Task: estimate the DFT (LDA) result for the (1 1 0) facet of L21 TiFe2Si (6.0 Å film) (remark: doubtful).
Answer: work function φ 4.76 eV

Q: What does hybrid DFT (HSE06) give for the (1 0 0) facet of TaWO4 (Pmn21, orthorhombic) (6.9 Å film)?
A: The work function φ is 3.34 eV.